DFT results

We ran r²SCAN on HSE06 geometries on Nb on Hf's site next to Sr on Hf's site in monoclinic HfO2 (space group P21/c) (charge -2, spin 1/2, about C1 symmetry, nucleus: Hf with 7 O at 2.07 to 2.26 Å, 3.43 Å from the atom with the most spin) (remark: hardly checked against measurements for such a metal; the isotropic part lacks core polarization) and found that its isotropic ¹⁷⁷Hf hyperfine coupling a is 5.18 MHz and its axial ¹⁷⁷Hf hyperfine coupling b (A∥ = a + 2b) is 0.24 MHz.